When Fe substituting for Hf (FeHf) in monoclinic HfO$_2$ (spin magnetic moments of 5 and 4 μB in charge states -1 and -2, respectively) is calculated with r2SCAN meta-GGA (remark: the host also self-traps holes; such values missed their lab check), the spectral width of the emission at T = 0 K (h⁺ capture, initial q = -2) is 0.51 eV.